rhombohedral CsPuO$_2$ (R$\bar{3}$m, No. 166) / DFT-HSE06 / theoretical least direct gap: 1.14 eV
Sr4Cr3O10 (I4/mmm) / r2SCAN+U shifted to the HSE06 gap / refractive index at long wavelengths: 2.45 / electronic permittivity: 6.02 / refractive index at 589 nm: 2.90 / birefringence at long wavelengths: 0.575 / birefringence at 589 nm: 1.308 / onset of direct absorption at 1 per μm: 2.42 eV
monoclinic Sr$_2$HoSbO$_6$ (P2$_1$/c, No. 14) / DFT-HSE06 (remark: 4f levels left out) / theoretical least direct gap: 5.79 eV / theoretical band gap with spin-orbit coupling: 5.71 eV / theoretical least direct gap with spin-orbit coupling: 5.79 eV
cubic Cs$_4$LiMn$_3$Br$_{12}$ (Im$\bar{3}$m, No. 229) / r2SCAN+U+rVV10 / volume: 30.5 Å³/atom
FePd3Pt4 (I4/mmm) / DFT-r2SCAN / permittivity at 633 nm (ε1): -18 / permittivity at 633 nm (ε2): 25
Nb2CoB2 (P4/mbm) / DFT-r2SCAN / interband ε2 (0.5 eV): 45 / interband ε2 (0.75 eV): 32 / interband ε2 (1 eV): 26 / interband ε2 (1.25 eV): 23 / interband ε2 (1.5 eV): 27 / interband ε2 (2 eV): 23
trigonal Rb$_3$Ag$_2$PbCl$_9$ (P$\bar{3}$m1, No. 164) / r2SCAN+rVV10 / wavelength (dip in reflectance): 520 nm / reflectance (dip in reflectance): 2 %
hexagonal PrMg$_2$Cu$_9$ (P6$_3$/mmc, No. 194) / DFT-r2SCAN / formation energy: -0.15 eV/atom
orthorhombic Y$_3$ZrSb$_4$ (Cmmm, No. 65) / r2SCAN+rVV10 / formation energy: -1.23 eV/atom
rhombohedral K$_4$Ac$_3$PuO$_8$ (R$\bar{3}$m, No. 166) / DFT-r2SCAN / energy above hull: 30 meV/atom / cohesive energy: 5.24 eV/atom / density: 6.45 g/cm³ / formation energy with spin-orbit coupling: -2.743 eV/atom
hexagonal ordered Ta$_2$Ga$_{0.5}$Al$_{0.5}$B (P$\bar{6}$m2, No. 187) / DFT-r2SCAN / absorption of a small sphere in water (400 to 700 nm): 12 μm²/μm³ / absorption of a small sphere in water (700 to 1350 nm): 5.6 μm²/μm³
B4C (Cm) / GW (G0W0@r2SCAN) / theoretical least direct gap: 4.39 eV / quasiparticle weight at valence top: 0.81 / quasiparticle weight at conduction bottom: 0.82 [measured: B4C (rhombohedral, R-3m): band gap 2.1 eV (298 K, listed as direct)]
hexagonal Rb$_2$HfGe$_3$O$_9$ (P6$_3$/m, No. 176) / DFT-r2SCAN / hole mass (in the ab plane): 10 m_e / hole mass (along c): 3.2 m_e
monoclinic Ba$_3$SeS$_2$ (C2/c, No. 15) / r2SCAN+rVV10 / distance to the next valence band: 0.00 eV
monoclinic Cu$_3$(TeO$_3$)$_2$I$_2$ (C2/m, No. 12) / r2SCAN+rVV10 / electron effective mass: 1.50 m_e
monoclinic ordered CeW$_{0.5}$Mo$_{0.5}$N$_3$ (P2$_1$/c, No. 14) / DFT-HSE06 / theoretical band gap: 0.00 eV
orthorhombic Ti$_6$GaC$_4$ (Cmcm, No. 63) / DFT-r2SCAN / colour CIELAB (L*): 75 / colour CIELAB (a*): 1 / colour CIELAB (b*): 0.00 / colour CIELAB (C*): 1
orthorhombic BaTiO$_3$ (C222$_1$, No. 20) / r2SCAN with spin–orbit coupling / valence spin splitting: 0.00 meV / conduction spin splitting: 0.00 meV
orthorhombic KCuRhF$_6$ (Imma, No. 74) / DFT-HSE06 / theoretical band gap: 3.46 eV
tetragonal Y$_2$VPt$_3$Si$_4$ (P$\bar{4}$m2, No. 115) / DFT-r2SCAN / plasma frequency: 1.81 eV / rms Fermi velocity: 3.44 ×10⁵ m/s / resistivity times mean free path: 57.4 ×10⁻¹⁶ Ω m² / lowest plasma frequency: 1.08 eV / highest plasma frequency: 2.08 eV / resistivity times mean free path along best axis: 43.9 ×10⁻¹⁶ Ω m²
monoclinic SnIrTe (P2$_1$, No. 4) / DFT-r2SCAN / electron density of states mass: 2.1 m_e / effective density of conduction states at 300 K: 7.8e+19 per cm³ / distance to the next conduction band: 0.06 eV / hole mass: 0.43 m_e / hole density of states mass: 1.2 m_e / effective density of valence states at 300 K: 3.4e+19 per cm³
cubic PdPtZnIn (F$\bar{4}$3m, No. 216) / DFT-r2SCAN / interband ε2 (0.5 eV): 42 / interband ε2 (0.75 eV): 12 / interband ε2 (1 eV): 4.7 / interband ε2 (1.25 eV): 2.6 / interband ε2 (1.5 eV): 2.4 / interband ε2 (2 eV): 4.3
monoclinic AgGeTaO$_5$ (C2/c, No. 15) / r2SCAN with spin–orbit coupling / valence spin splitting: 0.00 meV / valence spin splitting coefficient α: 0.00 eV Å / conduction spin splitting: 0.00 meV / conduction spin splitting coefficient α: 0.00 eV Å
C5H4CdN10 (P-1) / DFT-HSE06 / theoretical least direct gap: 3.62 eV / theoretical band gap with spin-orbit coupling: 3.62 eV
triclinic RbHg$_2$F$_8$ (P$\bar{1}$, No. 2) / DFT-r2SCAN / nearest neighbours (Hg–F): 1.97 Å / nearest neighbours (Rb–F): 2.89 Å
triclinic RbAsClF$_3$ (P$\bar{1}$, No. 2) / DFT-r2SCAN / electron density of states mass: 10 m_e / effective density of conduction states at 300 K: 7.9e+20 per cm³ / distance to the next conduction band: 0.06 eV / hole mass: 9.3 m_e / hole density of states mass: 11 m_e / effective density of valence states at 300 K: 8.8e+20 per cm³
monoclinic La$_3$Pd$_2$Sn$_4$ (C2/m, No. 12) / DFT-r2SCAN / electrons per atom (filled shells, Sn 5s): 1.3 / band centre from the Fermi level (filled shells, Sn 5s): -7.41 eV / electrons per atom (filled shells, Sn 5p): 2.8 / band centre from the Fermi level (filled shells, Sn 5p): -2.18 eV
tetragonal ordered Mg$_{0.25}$Cd$_{0.25}$Zn$_{0.5}$Te (I$\bar{4}$2m, No. 121) / DFT-HSE06 / theoretical least direct gap: 2.24 eV / theoretical band gap with spin-orbit coupling: 1.94 eV / theoretical least direct gap with spin-orbit coupling: 1.94 eV
hexagonal YNbB$_4$ (P6/mmm, No. 191) / DFT-r2SCAN / interband ε2 (3 eV): 15 / interband ε2 (5 eV): 10
monoclinic TlCuAsO$_4$ (C2/c, No. 15) / DFT-r2SCAN / magnetic moment: 0.00 μB/atom
trigonal BiRh$_2$Te$_3$ (P$\bar{3}$m1, No. 164) / r2SCAN+rVV10 / volume: 24.5 Å³/atom
Fe4Ni5Pt4 (I4/m) / DFT-r2SCAN / mean Bader charge (Fe): 0.73 e / mean Bader charge (Ni): -0.05 e / mean Bader charge (Pt): -0.67 e